DFT results

formula; symmetry; functional; result
K₂MoO₃S; C2/m, monoclinic; r²SCAN; "electron density of states mass 7.6 m_e; effective density of conduction states at 300 K 5.2e+20 per cm³; distance to the next conduction band 0.00 eV; hole mass 4.1 m_e; hole density of states mass 6.4 m_e; effective density of valence states at 300 K 4.1e+20 per cm³"
BaPdS₂; Cmcm, orthorhombic; r2SCAN+rVV10; "electron density of states mass 0.60 m_e; effective density of conduction states at 300 K 1.2e+19 per cm³; distance to the next conduction band 1.29 eV; hole mass 1.4 m_e; hole density of states mass 3.8 m_e; effective density of valence states at 300 K 1.8e+20 per cm³"
Rb3Tm2ScTe6; C2/m; r2SCAN+rVV10; "electron density of states mass 1.6 m_e; effective density of conduction states at 300 K 5.1e+19 per cm³; distance to the next conduction band 0.17 eV; hole mass 0.49 m_e; hole density of states mass 1.0 m_e; effective density of valence states at 300 K 2.5e+19 per cm³"
Tl3Mg2VF9; P-3m1; r2SCAN+U; "electron density of states mass 0.67 m_e; effective density of conduction states at 300 K 1.4e+19 per cm³; distance to the next conduction band of its spin 1.14 eV; distance to the conduction bottom of the other spin 0.08 eV; hole density of states mass 32 m_e; effective density of valence states at 300 K 4.6e+21 per cm³"
RbLiZnS₂; I4̄m2, tetragonal; r²SCAN; "electron density of states mass 0.28 m_e; effective density of conduction states at 300 K 3.8e+18 per cm³; distance to the next conduction band 1.16 eV; hole mass 1.9 m_e; hole density of states mass 6.2 m_e; effective density of valence states at 300 K 3.9e+20 per cm³"
Na₅P₃O₁₀; C2/c, monoclinic; r²SCAN; "electron density of states mass 0.52 m_e; effective density of conduction states at 300 K 9.3e+18 per cm³; distance to the next conduction band 1.16 eV; hole mass 13 m_e; hole density of states mass 17 m_e; effective density of valence states at 300 K 1.7e+21 per cm³"
C₂₀H₈Cl₂N₄O₄; P2₁/c, monoclinic; r2SCAN+rVV10; "electron density of states mass 8.4 m_e; effective density of conduction states at 300 K 6.1e+20 per cm³; distance to the next conduction band 0.00 eV; hole mass 12 m_e; hole density of states mass 11 m_e; effective density of valence states at 300 K 8.9e+20 per cm³"
Nd₂HfS₅; Pnma, orthorhombic; r²SCAN; "electron density of states mass 0.62 m_e; effective density of conduction states at 300 K 1.2e+19 per cm³; distance to the next conduction band 0.56 eV; hole mass 0.67 m_e; hole density of states mass 0.65 m_e; effective density of valence states at 300 K 1.3e+19 per cm³"
Cu₂InGaO₄; P3̄m1, trigonal; r²SCAN; "electron density of states mass 0.49 m_e; effective density of conduction states at 300 K 8.5e+18 per cm³; distance to the next conduction band 0.93 eV; hole mass 3.1 m_e; hole density of states mass 14 m_e; effective density of valence states at 300 K 1.3e+21 per cm³"
Nd3S2Br5; Pnma; r2SCAN+rVV10; "electron density of states mass 4.4 m_e; effective density of conduction states at 300 K 2.3e+20 per cm³; distance to the next conduction band 0.00 eV; hole mass 2.3 m_e; hole density of states mass 5.1 m_e; effective density of valence states at 300 K 2.9e+20 per cm³"
K2Ba2O3; C2/m; r2SCAN+rVV10; "electron density of states mass 0.58 m_e; effective density of conduction states at 300 K 1.1e+19 per cm³; distance to the next conduction band 2.45 eV; hole mass 3.1 m_e; hole density of states mass 8.4 m_e; effective density of valence states at 300 K 6.1e+20 per cm³"
C₁₁H₈N₂; Cc, monoclinic; r2SCAN+rVV10; "electron density of states mass 7.1 m_e; effective density of conduction states at 300 K 4.7e+20 per cm³; distance to the next conduction band 0.00 eV; hole mass 6.0 m_e; hole density of states mass 6.7 m_e; effective density of valence states at 300 K 4.4e+20 per cm³"